Simulation summary

| crystal | symmetry | theory | bulk elastic modulus [GPa] |
|---|---|---|---|
| BaLaAgO3 | P2_1/m | r2SCAN | 78 |